Q: What does r²SCAN with hybrid band edges give for TaN0.24O2.14 on Ga2AsSb (remark: a learned potential made the glass; this method failed its lab check)?
A: The conduction band offset (barrier for electrons) is 1.394 eV and the valence band offset (barrier for holes) is 2.983 eV.

Task: estimate the r²SCAN+rVV10 with HSE06 band edges result for the hexagonal Y5Ge3(0001)/trigonal Ge2Sb2Te5(0001) interface (remark: this method failed a lab check: a barrier's change between two metals on one substrate).
Answer: ΦBn 0.28 eV and ΦBp 0.05 eV

Task: estimate the r²SCAN+rVV10 with HSE06 band edges result for the hexagonal Pr(0001)/tetragonal CdZnTe2(100) [zincblende (110)] interface (remark: this method failed a lab check: a barrier's change between two metals on one substrate; 4f levels left out).
Answer: ΦBn 0.33 eV and ΦBp 1.20 eV

Q: What does r²SCAN with HSE06 band edges give for the VPt2/Ge(110) interface (remark: this method failed its lab check)?
A: The ΦBn is 0.67 eV and the ΦBp is -0.01 eV.